Relaxed structures from a DFT study of O at the coincidence interface of Cu(111) with two sheets of 2H-MoS2

They can include metastable forms and reference structures, such as a clean host or a free molecule. Learned potentials proposed many of the starting structures, and made any amorphous part.

A periodic cell (Cu113Mo24OS48), relaxed in r2SCAN+rVV10 with the first 31 atoms held:
186
Lattice="-10.0695 4.3602 0 1.2587 -10.9005 0 0 0 24.2559" pbc="T T T"
Cu -2.632 -4.004 0.628
Cu -3.869 -6.248 0.667
Cu -1.297 -6.196 0.668
Cu -5.198 -4.065 0.668
Cu -0.071 -3.953 0.667
Cu -3.957 -1.812 0.667
Cu -1.402 -1.752 0.668
Cu 1.121 -10.512 0.813
Cu -2.593 -8.385 0.753
Cu -0.075 -8.361 0.813
Cu -6.429 -6.229 0.761
Cu -7.684 -4.04 0.813
Cu -8.876 -1.82 0.761
Cu -6.446 -1.847 0.753
Cu -7.65 0.378 0.776
Cu -5.177 0.36 0.776
Cu -2.661 0.397 0.761
Cu -6.398 2.511 0.776
Cu -8.927 2.58 0.753
S -2.632 -4.004 22.599
S -2.005 -9.454 22.706
S -7.037 -7.277 22.706
S -3.888 -6.867 22.655
S -0.783 -6.52 22.654
S -8.926 -4.731 22.714
S -5.735 -4.347 22.654
S -7.665 -1.823 22.706
S -4.483 -1.485 22.655
S -1.378 -1.145 22.654
S -9.595 0.699 22.655
S -6.408 1.083 22.722
Cu -2.604 -6.899 2.736
Cu -3.878 -4.744 2.696
Cu -1.365 -4.723 2.699
Cu -5.144 -2.582 2.732
Cu -2.638 -2.555 2.692
Cu -0.134 -2.538 2.739
Cu -1.358 -9.083 2.808
Cu -7.674 -6.905 2.812
Cu -5.132 -6.91 2.766
Cu -0.099 -6.898 2.79
Cu -6.395 -4.75 2.789
Cu -7.66 -2.565 2.811
Cu -8.931 -0.363 2.769
Cu -6.409 -0.386 2.787
Cu -3.891 -0.386 2.762
Cu -1.387 -0.367 2.782
Cu -7.677 1.819 2.79
Cu -5.133 1.812 2.787
Cu -8.918 -4.73 2.852
Cu -0.105 -9.827 4.847
Cu -3.872 -7.634 4.812
Cu -1.367 -7.632 4.833
Cu -5.121 -5.464 4.818
Cu -2.618 -5.458 4.799
Cu -0.118 -5.453 4.824
Cu -6.384 -3.287 4.832
Cu -3.87 -3.297 4.783
Cu -1.375 -3.291 4.796
Cu -7.664 -1.103 4.828
Cu -5.135 -1.121 4.803
Cu -2.623 -1.123 4.805
Cu -0.118 -1.109 4.827
Cu -8.934 1.075 4.819
Cu -6.403 1.076 4.815
Cu -3.879 1.07 4.816
Cu -7.654 3.261 4.827
Cu -7.647 -5.461 4.856
Cu -8.917 -3.27 4.855
Cu -5.128 0.333 6.843
Cu 1.16 -10.559 6.885
Cu -2.626 -8.372 6.874
Cu -0.101 -8.362 6.88
Cu -6.38 -6.196 6.883
Cu -3.867 -6.193 6.894
Cu -1.371 -6.188 6.905
Cu -7.638 -4.002 6.886
Cu -5.115 -4.022 6.884
Cu -2.619 -4.025 6.904
Cu -0.12 -4.017 6.9
Cu -3.868 -1.865 6.858
Cu -1.365 -1.855 6.891
Cu -8.922 -1.819 6.891
Cu -6.383 -1.83 6.876
Cu -7.663 0.344 6.867
Cu -2.612 0.335 6.856
Cu -8.926 2.52 6.864
Cu -6.395 2.527 6.86
Cu -1.351 -9.108 8.885
Cu -7.645 -6.933 8.911
Cu -5.118 -6.941 8.939
Cu -0.097 -6.904 8.943
Cu -8.893 -4.727 8.898
Cu -6.368 -4.748 8.923
Cu -5.125 -2.577 8.934
Cu -7.637 -2.525 8.918
Cu -6.401 -0.36 8.89
Cu -3.837 -0.434 8.854
Cu -1.358 -0.397 8.926
Cu -7.672 1.811 8.893
Cu -5.146 1.792 8.873
Cu -2.614 -6.95 8.983
Cu -3.865 -4.768 8.992
Cu -1.365 -4.75 9.006
Cu -2.619 -2.59 8.988
Cu -0.106 -2.565 8.975
Cu -8.914 -0.349 8.956
O -5.714 0.738 10.545
Cu -0.089 -9.819 10.896
Cu -7.653 -5.475 10.903
Cu -8.861 -3.283 10.927
Cu -5.166 -1.145 10.937
Cu -3.805 1.046 10.884
Cu -7.649 3.23 10.923
Cu -3.864 -7.76 11.007
Cu -1.287 -7.688 10.985
Cu -5.138 -5.565 11.01
Cu -0.017 -5.446 11.027
Cu -6.416 -3.322 10.956
Cu -3.932 -3.318 11.04
Cu -7.617 -1.065 10.956
Cu -2.652 -1.1 10.991
Cu -0.103 -1.056 10.979
Cu -8.868 1.135 10.993
Cu -2.584 -5.531 11.059
Cu -1.36 -3.262 11.056
S -3.754 -8.675 13.238
S -0.625 -8.339 13.249
S -7.514 -3.635 13.236
S -6.284 -0.763 13.232
S -8.172 1.784 13.209
S -10.047 4.323 13.23
S -5.611 -6.147 13.271
S -2.497 -5.792 13.335
S 0.603 -5.466 13.292
S -4.341 -3.295 13.317
S -1.249 -2.951 13.322
S -3.103 -0.411 13.259
Mo -7.103 -7.277 14.818
Mo -8.996 -4.736 14.823
Mo -7.748 -1.831 14.836
Mo -4.592 -1.467 14.847
Mo -6.478 1.08 14.794
Mo -3.332 1.442 14.82
Mo -3.964 -6.904 14.868
Mo -0.824 -6.555 14.888
Mo -5.849 -4.359 14.868
Mo -2.699 -4.007 14.923
Mo -1.435 -1.107 14.86
Mo -9.623 0.713 14.863
S -0.603 -8.399 16.398
S -8.767 -6.543 16.385
S -5.658 -6.189 16.409
S -7.548 -3.643 16.396
S -4.401 -3.259 16.443
S -1.208 -2.901 16.446
S -9.405 -1.102 16.424
S -6.28 -0.722 16.377
S -3.123 -0.365 16.396
S -8.129 1.814 16.375
S -5.015 2.149 16.38
S -2.498 -5.842 16.46
S -2.009 -9.442 19.55
S -3.914 -6.93 19.52
S -0.732 -6.567 19.522
S -5.802 -4.372 19.523
S -2.634 -4.005 19.473
S -7.654 -1.829 19.55
S -4.527 -1.434 19.52
S -1.367 -1.077 19.522
S -9.531 0.71 19.519
S -7.049 -7.286 19.55
S -8.927 -4.732 19.563
S -6.41 1.082 19.556
Mo -2.431 -5.818 21.042
Mo -4.304 -3.274 21.043
Mo -1.165 -2.923 21.042
Mo -3.688 -8.724 21.108
Mo -0.54 -8.363 21.113
Mo -8.717 -6.554 21.113
Mo -5.573 -6.183 21.086
Mo -7.454 -3.639 21.113
Mo -9.345 -1.103 21.085
Mo -6.192 -0.732 21.108
Mo -3.048 -0.369 21.087
Mo -8.089 1.801 21.108

A periodic cell (Cu113Mo24OS48), relaxed in r2SCAN+rVV10 with the first 31 atoms held:
186
Lattice="-10.0695 4.3602 0 1.2587 -10.9005 0 0 0 24.2559" pbc="T T T"
Cu -2.632 -4.004 0.628
Cu -3.869 -6.248 0.667
Cu -1.297 -6.196 0.668
Cu -5.198 -4.065 0.668
Cu -0.071 -3.953 0.667
Cu -3.957 -1.812 0.667
Cu -1.402 -1.752 0.668
Cu 1.121 -10.512 0.813
Cu -2.593 -8.385 0.753
Cu -0.075 -8.361 0.813
Cu -6.429 -6.229 0.761
Cu -7.684 -4.04 0.813
Cu -8.876 -1.82 0.761
Cu -6.446 -1.847 0.753
Cu -7.65 0.378 0.776
Cu -5.177 0.36 0.776
Cu -2.661 0.397 0.761
Cu -6.398 2.511 0.776
Cu -8.927 2.58 0.753
S -2.632 -4.004 22.599
S -2.005 -9.454 22.706
S -7.037 -7.277 22.706
S -3.888 -6.867 22.655
S -0.783 -6.52 22.654
S -8.926 -4.731 22.714
S -5.735 -4.347 22.654
S -7.665 -1.823 22.706
S -4.483 -1.485 22.655
S -1.378 -1.145 22.654
S -9.595 0.699 22.655
S -6.408 1.083 22.722
Cu -2.61 -6.877 2.732
Cu -3.887 -4.721 2.692
Cu -1.372 -4.697 2.695
Cu -5.155 -2.565 2.738
Cu -2.649 -2.533 2.701
Cu -0.143 -2.516 2.74
Cu -1.368 -9.063 2.811
Cu -7.687 -6.885 2.811
Cu -5.14 -6.889 2.758
Cu -0.106 -6.874 2.785
Cu -6.407 -4.731 2.787
Cu -7.671 -2.547 2.812
Cu -6.414 -0.373 2.783
Cu -3.898 -0.37 2.768
Cu -8.938 -0.34 2.766
Cu -1.4 -0.349 2.791
Cu -7.682 1.837 2.78
Cu -5.139 1.829 2.782
Cu -8.934 -4.711 2.854
Cu -3.885 -7.594 4.792
Cu -1.379 -7.585 4.823
Cu -5.14 -5.423 4.81
Cu -2.633 -5.407 4.785
Cu -0.131 -5.403 4.817
Cu -6.407 -3.255 4.831
Cu -3.888 -3.254 4.797
Cu -1.392 -3.241 4.801
Cu -7.678 -1.065 4.822
Cu -5.152 -1.09 4.809
Cu -2.644 -1.077 4.836
Cu -0.139 -1.068 4.836
Cu -8.946 1.124 4.811
Cu -6.415 1.107 4.799
Cu -3.895 1.104 4.818
Cu -7.672 3.3 4.808
Cu -0.133 -9.789 4.861
Cu -7.675 -5.425 4.853
Cu -8.939 -3.234 4.858
Cu -2.644 -8.315 6.844
Cu -5.157 0.376 6.836
Cu -6.424 2.581 6.813
Cu 1.115 -10.5 6.899
Cu -0.136 -8.305 6.894
Cu -6.417 -6.138 6.859
Cu -3.88 -6.131 6.863
Cu -1.383 -6.112 6.883
Cu -7.678 -3.962 6.888
Cu -5.138 -3.967 6.885
Cu -2.636 -3.948 6.905
Cu -0.139 -3.933 6.893
Cu -8.939 -1.759 6.878
Cu -6.412 -1.796 6.871
Cu -3.896 -1.795 6.898
Cu -1.397 -1.773 6.924
Cu -7.685 0.401 6.852
Cu -2.653 0.401 6.913
Cu -8.953 2.59 6.865
Cu -5.207 1.837 8.81
Cu -1.403 -9.011 8.916
Cu -5.154 -6.86 8.856
Cu -7.701 -6.836 8.907
Cu -2.613 -6.844 8.906
Cu -0.11 -6.812 8.939
Cu -8.963 -4.658 8.931
Cu -6.405 -4.688 8.911
Cu -7.676 -2.491 8.911
Cu -8.947 -0.268 8.932
Cu -6.427 -0.33 8.878
Cu -3.932 -0.331 8.944
Cu -7.702 1.884 8.866
Cu -3.872 -4.699 8.978
Cu -1.37 -4.653 8.997
Cu -5.155 -2.523 8.958
Cu -2.652 -2.492 9.013
Cu -0.143 -2.443 8.989
Cu -1.426 -0.279 9.006
O -2.035 -7.981 10.61
Cu -6.461 1.161 10.844
Cu -3.958 -7.601 10.864
Cu -6.409 -7.53 10.878
Cu -7.707 -5.355 10.915
Cu -8.921 -3.174 10.92
Cu -7.68 -1.014 10.907
Cu -4.016 1.099 10.941
Cu -0.204 -9.6 11.018
Cu -5.163 -5.452 10.96
Cu -2.576 -5.458 11.033
Cu -0.048 -5.346 11.002
Cu -6.445 -3.251 10.959
Cu -3.93 -3.273 11.048
Cu -5.238 -1.047 10.989
Cu -2.71 -1 11.049
Cu -0.15 -0.918 11.029
Cu -8.898 1.243 10.997
Cu -1.363 -3.184 11.062
S -0.458 -8.675 13.235
S -7.388 -3.893 13.236
S -9.332 -1.345 13.239
S -5.524 -6.417 13.254
S -2.387 -6.04 13.268
S -4.238 -3.514 13.318
S -1.142 -3.17 13.336
S -6.119 -1 13.259
S -2.978 -0.671 13.321
S -8.076 1.537 13.261
S -4.888 1.894 13.265
S -9.943 4.05 13.288
Mo -3.846 -7.166 14.831
Mo -0.702 -6.824 14.82
Mo -8.871 -4.995 14.837
Mo -7.624 -2.078 14.83
Mo -6.367 0.819 14.833
Mo -3.203 1.176 14.849
Mo -8.249 3.367 14.847
Mo -5.731 -4.616 14.86
Mo -2.587 -4.266 14.895
Mo -4.469 -1.717 14.891
Mo -1.324 -1.364 14.911
Mo -9.519 0.454 14.869
S -0.477 -8.626 16.39
S -5.515 -6.443 16.4
S -2.37 -6.112 16.404
S -7.418 -3.884 16.395
S -4.277 -3.538 16.445
S -9.309 -1.381 16.391
S -6.177 -0.984 16.407
S -3.009 -0.609 16.448
S -8.034 1.552 16.404
S -4.897 1.915 16.389
S -9.903 4.11 16.424
S -1.108 -3.187 16.458
S -3.91 -6.935 19.521
S -0.73 -6.571 19.523
S -5.8 -4.377 19.523
S -2.631 -4.011 19.474
S -4.525 -1.44 19.521
S -1.363 -1.083 19.523
S -9.528 0.704 19.521
S -2.005 -9.446 19.55
S -7.046 -7.291 19.551
S -8.925 -4.737 19.564
S -7.653 -1.834 19.551
S -6.407 1.077 19.557
Mo -2.429 -5.82 21.043
Mo -4.302 -3.278 21.042
Mo -1.163 -2.927 21.043
Mo -3.685 -8.727 21.108
Mo -0.538 -8.366 21.114
Mo -8.715 -6.556 21.114
Mo -5.572 -6.186 21.087
Mo -7.452 -3.642 21.114
Mo -9.345 -1.106 21.087
Mo -6.191 -0.735 21.108
Mo -3.047 -0.372 21.086
Mo -8.086 1.798 21.108

A periodic cell (Cu113Mo24OS48), relaxed in r2SCAN+rVV10 with the first 31 atoms held:
186
Lattice="-10.0695 4.3602 0 1.2587 -10.9005 0 0 0 24.2559" pbc="T T T"
Cu -2.632 -4.004 0.628
Cu -3.869 -6.248 0.667
Cu -1.297 -6.196 0.668
Cu -5.198 -4.065 0.668
Cu -0.071 -3.953 0.667
Cu -3.957 -1.812 0.667
Cu -1.402 -1.752 0.668
Cu 1.121 -10.512 0.813
Cu -2.593 -8.385 0.753
Cu -0.075 -8.361 0.813
Cu -6.429 -6.229 0.761
Cu -7.684 -4.04 0.813
Cu -8.876 -1.82 0.761
Cu -6.446 -1.847 0.753
Cu -7.65 0.378 0.776
Cu -5.177 0.36 0.776
Cu -2.661 0.397 0.761
Cu -6.398 2.511 0.776
Cu -8.927 2.58 0.753
S -2.632 -4.004 22.599
S -2.005 -9.454 22.706
S -7.037 -7.277 22.706
S -3.888 -6.867 22.655
S -0.783 -6.52 22.654
S -8.926 -4.731 22.714
S -5.735 -4.347 22.654
S -7.665 -1.823 22.706
S -4.483 -1.485 22.655
S -1.378 -1.145 22.654
S -9.595 0.699 22.655
S -6.408 1.083 22.722
Cu -2.617 -6.878 2.733
Cu -3.895 -4.721 2.695
Cu -1.38 -4.701 2.695
Cu -5.162 -2.56 2.743
Cu -2.657 -2.535 2.701
Cu -0.15 -2.52 2.731
Cu -1.376 -9.066 2.811
Cu -7.691 -6.888 2.807
Cu -5.145 -6.89 2.764
Cu -0.115 -6.879 2.785
Cu -6.413 -4.731 2.786
Cu -7.678 -2.55 2.811
Cu -6.419 -0.372 2.787
Cu -3.906 -0.368 2.771
Cu -8.943 -0.346 2.759
Cu -1.408 -0.35 2.79
Cu -7.686 1.835 2.782
Cu -5.144 1.832 2.787
Cu -8.94 -4.714 2.854
Cu -3.897 -7.593 4.806
Cu -1.396 -7.593 4.826
Cu -5.155 -5.42 4.812
Cu -2.651 -5.408 4.789
Cu -0.144 -5.411 4.809
Cu -6.418 -3.257 4.832
Cu -3.905 -3.252 4.803
Cu -1.405 -3.244 4.795
Cu -7.693 -1.072 4.817
Cu -5.164 -1.081 4.827
Cu -2.662 -1.084 4.832
Cu -0.152 -1.076 4.82
Cu -8.961 1.114 4.798
Cu -6.424 1.109 4.806
Cu -3.908 1.106 4.83
Cu -7.683 3.297 4.811
Cu -0.149 -9.796 4.858
Cu -7.683 -5.432 4.853
Cu -8.952 -3.242 4.854
Cu -7.702 0.388 6.833
Cu -8.978 2.577 6.84
Cu -6.439 2.576 6.834
Cu 1.097 -10.512 6.881
Cu -2.661 -8.312 6.868
Cu -0.157 -8.32 6.885
Cu -6.426 -6.148 6.874
Cu -3.911 -6.125 6.874
Cu -1.407 -6.116 6.867
Cu -7.689 -3.973 6.884
Cu -5.162 -3.958 6.895
Cu -2.665 -3.946 6.905
Cu -0.161 -3.949 6.882
Cu -8.96 -1.775 6.876
Cu -6.429 -1.793 6.87
Cu -3.921 -1.784 6.919
Cu -1.418 -1.785 6.908
Cu -5.174 0.399 6.876
Cu -2.675 0.387 6.907
Cu -7.761 1.844 8.818
Cu -1.44 -9.029 8.937
Cu -7.725 -6.863 8.886
Cu -5.159 -6.858 8.884
Cu -2.644 -6.833 8.925
Cu -0.158 -6.837 8.913
Cu -8.979 -4.688 8.902
Cu -6.412 -4.705 8.931
Cu -7.693 -2.516 8.899
Cu -8.974 -0.303 8.91
Cu -6.458 -0.323 8.878
Cu -5.189 1.886 8.878
Cu -3.904 -4.682 8.991
Cu -1.411 -4.65 8.985
Cu -5.187 -2.504 8.976
Cu -2.687 -2.471 9.021
Cu -0.176 -2.474 8.969
Cu -3.968 -0.295 8.996
Cu -1.447 -0.308 8.971
O -4.612 -7.958 10.574
Cu -1.384 -7.553 10.932
Cu -7.73 -5.394 10.9
Cu -8.958 -3.22 10.891
Cu -7.718 -1.039 10.893
Cu -6.52 1.106 10.862
Cu -7.772 3.341 10.873
Cu -0.219 -9.695 10.972
Cu -5.165 -5.482 11.004
Cu -2.61 -5.418 11.022
Cu -0.096 -5.385 10.988
Cu -6.488 -3.279 10.977
Cu -5.279 -1.046 11.009
Cu -0.165 -0.951 11.006
Cu -8.955 1.189 10.962
Cu -4.04 1.255 11.01
Cu -3.966 -3.261 11.055
Cu -1.392 -3.162 11.059
Cu -2.754 -0.968 11.059
S -0.434 -8.617 13.242
S -5.458 -6.366 13.237
S -7.339 -3.852 13.238
S -9.279 -1.31 13.246
S -8.023 1.567 13.246
S -4.789 1.908 13.242
S -2.346 -6.021 13.255
S -4.19 -3.473 13.327
S -1.1 -3.139 13.328
S -6.058 -0.974 13.272
S -2.935 -0.635 13.329
S -9.906 4.096 13.273
Mo -3.793 -7.147 14.812
Mo -0.654 -6.778 14.834
Mo -8.822 -4.956 14.839
Mo -7.575 -2.044 14.835
Mo -6.306 0.855 14.82
Mo -8.198 3.407 14.821
Mo -5.68 -4.581 14.853
Mo -2.542 -4.234 14.895
Mo -4.419 -1.684 14.905
Mo -1.274 -1.328 14.906
Mo -9.469 0.49 14.859
Mo -3.152 1.212 14.86
S -0.422 -8.584 16.399
S -5.466 -6.417 16.379
S -2.335 -6.082 16.402
S -7.368 -3.852 16.395
S -9.256 -1.334 16.397
S -6.13 -0.939 16.409
S -7.981 1.595 16.383
S -4.85 1.948 16.385
S -9.846 4.144 16.411
S -4.229 -3.51 16.45
S -1.057 -3.153 16.452
S -2.952 -0.58 16.456
S -2.004 -9.445 19.55
S -3.909 -6.934 19.52
S -0.728 -6.57 19.522
S -5.798 -4.377 19.523
S -2.629 -4.011 19.474
S -4.523 -1.44 19.52
S -1.361 -1.082 19.523
S -9.525 0.704 19.521
S -7.044 -7.29 19.551
S -8.923 -4.736 19.564
S -7.651 -1.834 19.551
S -6.405 1.078 19.557
Mo -2.428 -5.82 21.043
Mo -4.301 -3.278 21.042
Mo -1.162 -2.926 21.042
Mo -3.685 -8.727 21.108
Mo -0.538 -8.365 21.114
Mo -8.713 -6.557 21.114
Mo -5.571 -6.185 21.087
Mo -7.45 -3.642 21.114
Mo -9.343 -1.106 21.087
Mo -6.19 -0.735 21.108
Mo -3.046 -0.372 21.086
Mo -8.085 1.798 21.109

A periodic cell (Cu114Mo24OS48), relaxed in r2SCAN+rVV10 with the first 31 atoms held:
187
Lattice="-10.0695 4.3602 0 1.2587 -10.9005 0 0 0 24.2559" pbc="T T T"
Cu -2.632 -4.004 0.628
Cu -3.869 -6.248 0.667
Cu -1.297 -6.196 0.668
Cu -5.198 -4.065 0.668
Cu -0.071 -3.953 0.667
Cu -3.957 -1.812 0.667
Cu -1.402 -1.752 0.668
Cu 1.121 -10.512 0.813
Cu -2.593 -8.385 0.753
Cu -0.075 -8.361 0.813
Cu -6.429 -6.229 0.761
Cu -7.684 -4.04 0.813
Cu -8.876 -1.82 0.761
Cu -6.446 -1.847 0.753
Cu -7.65 0.378 0.776
Cu -5.177 0.36 0.776
Cu -2.661 0.397 0.761
Cu -6.398 2.511 0.776
Cu -8.927 2.58 0.753
S -2.632 -4.004 22.599
S -2.005 -9.454 22.706
S -7.037 -7.277 22.706
S -3.888 -6.867 22.655
S -0.783 -6.52 22.654
S -8.926 -4.731 22.714
S -5.735 -4.347 22.654
S -7.665 -1.823 22.706
S -4.483 -1.485 22.655
S -1.378 -1.145 22.654
S -9.595 0.699 22.655
S -6.408 1.083 22.722
Cu -2.614 -6.912 2.741
Cu -3.892 -4.757 2.704
Cu -1.383 -4.74 2.691
Cu -5.158 -2.597 2.736
Cu -2.661 -2.568 2.693
Cu -0.155 -2.555 2.723
Cu -1.369 -9.098 2.809
Cu -7.689 -6.927 2.802
Cu -5.143 -6.921 2.77
Cu -0.11 -6.916 2.779
Cu -8.934 -4.757 2.849
Cu -6.407 -4.772 2.789
Cu -7.671 -2.587 2.801
Cu -8.946 -0.378 2.752
Cu -6.421 -0.399 2.776
Cu -3.909 -0.396 2.757
Cu -1.408 -0.384 2.78
Cu -7.688 1.806 2.777
Cu -5.142 1.805 2.781
Cu -3.892 -7.651 4.814
Cu -1.382 -7.656 4.829
Cu -7.674 -5.517 4.847
Cu -5.149 -5.491 4.839
Cu -2.649 -5.482 4.814
Cu -0.148 -5.486 4.793
Cu -8.94 -3.32 4.834
Cu -6.411 -3.333 4.82
Cu -3.907 -3.324 4.809
Cu -1.419 -3.319 4.773
Cu -7.691 -1.137 4.794
Cu -5.167 -1.148 4.797
Cu -2.675 -1.145 4.805
Cu -0.157 -1.146 4.804
Cu -8.967 1.05 4.778
Cu -6.426 1.055 4.791
Cu -3.908 1.051 4.811
Cu -7.68 3.233 4.814
Cu -0.141 -9.864 4.855
Cu -0.179 -4.055 6.826
Cu -8.956 -1.891 6.829
Cu -6.43 -1.905 6.832
Cu -1.452 -1.887 6.845
Cu -7.704 0.302 6.795
Cu -5.174 0.306 6.821
Cu -8.975 2.479 6.821
Cu -6.422 2.498 6.834
Cu 1.105 -10.632 6.877
Cu -2.641 -8.388 6.857
Cu -0.128 -8.416 6.885
Cu -6.418 -6.258 6.904
Cu -3.908 -6.229 6.93
Cu -1.401 -6.218 6.904
Cu -7.676 -4.103 6.858
Cu -5.169 -4.07 6.933
Cu -2.674 -4.06 6.93
Cu -3.942 -1.892 6.898
Cu -2.686 0.303 6.874
Cu -7.699 -2.697 8.825
Cu -0.222 -2.6 8.839
Cu -6.444 -0.456 8.796
Cu -8.985 -0.444 8.798
Cu -7.708 1.747 8.798
Cu -5.144 1.767 8.838
Cu -1.394 -9.133 8.902
Cu -7.698 -7.021 8.913
Cu -0.133 -6.959 8.934
Cu -8.946 -4.853 8.897
Cu -1.469 -0.451 8.901
Cu -3.972 -0.446 8.929
Cu -5.158 -7.013 8.987
Cu -2.636 -6.954 8.993
Cu -6.426 -4.857 8.983
Cu -1.407 -4.771 9.011
Cu -5.226 -2.638 9.001
Cu -2.727 -2.618 9.003
Cu -3.929 -4.809 9.058
Cu -7.715 -1.35 10.721
Cu -9.108 1.068 10.742
Cu -6.345 1.059 10.738
Cu -0.163 -9.907 10.9
Cu -8.964 -3.425 10.887
Cu -0.208 -1.154 10.896
Cu -3.908 1.019 10.889
Cu -3.858 -7.755 11.021
Cu -1.339 -7.728 11.008
Cu -7.739 -5.623 10.98
Cu -0.113 -5.527 11.008
Cu -6.509 -3.448 11.025
Cu -5.256 -1.164 10.998
Cu -2.742 -1.119 11.024
Cu -7.718 3.116 10.959
Cu -5.202 -5.628 11.096
Cu -2.627 -5.536 11.104
Cu -3.999 -3.347 11.107
Cu -1.458 -3.284 11.051
O -7.728 0.237 11.67
S -3.602 -8.55 13.332
S -0.465 -8.198 13.314
S -8.595 -6.392 13.321
S -7.322 -3.482 13.329
S -2.947 -0.262 13.331
S -5.454 -6.003 13.388
S -2.351 -5.661 13.394
S -4.191 -3.148 13.399
S -1.08 -2.798 13.353
S -9.31 -0.969 13.378
S -6.03 -0.621 13.388
S -7.984 2.041 13.401
Mo -1.908 -9.311 14.901
Mo -0.667 -6.41 14.946
Mo -8.831 -4.575 14.899
Mo -7.571 -1.679 14.911
Mo -1.266 -0.951 14.915
Mo -9.458 0.876 14.924
Mo -6.302 1.235 14.918
Mo -6.939 -7.091 14.958
Mo -3.795 -6.761 14.959
Mo -5.678 -4.212 14.962
Mo -2.531 -3.86 14.974
Mo -4.397 -1.327 14.96
S -3.574 -8.601 16.48
S -0.441 -8.241 16.468
S -8.637 -6.374 16.478
S -5.469 -6.027 16.523
S -2.325 -5.685 16.524
S -7.386 -3.485 16.477
S -4.211 -3.132 16.53
S -1.046 -2.751 16.494
S -9.247 -0.95 16.477
S -6.106 -0.588 16.48
S -2.929 -0.21 16.48
S -7.981 1.963 16.486
S -3.909 -6.926 19.525
S -0.728 -6.562 19.525
S -5.799 -4.366 19.527
S -2.629 -4 19.479
S -4.523 -1.43 19.524
S -1.363 -1.073 19.527
S -9.527 0.714 19.524
S -2.004 -9.437 19.554
S -7.046 -7.281 19.554
S -8.923 -4.727 19.568
S -7.651 -1.824 19.553
S -6.406 1.086 19.56
Mo -2.427 -5.815 21.045
Mo -4.301 -3.271 21.045
Mo -1.161 -2.92 21.045
Mo -3.685 -8.721 21.11
Mo -0.537 -8.36 21.116
Mo -8.714 -6.55 21.116
Mo -5.571 -6.18 21.089
Mo -7.451 -3.635 21.116
Mo -9.343 -1.1 21.088
Mo -6.19 -0.729 21.11
Mo -3.046 -0.366 21.089
Mo -8.086 1.803 21.11
